amorphous HfO2 surface bearing 6.7 OH groups per nm², full inhibitor layer of CF3C2H4SH (bound by CF3C2H4SH + OH* → C3H4SF3* + H2O), inhibitor coverage 3.3 nm⁻² (molecules), 1.19 nm² cell; r²SCAN+rVV10 (remark: this method missed its lab check on layers' densities and losses; one patch of a glass that a learned potential made); mean ΔEr per molecule -0.15 eV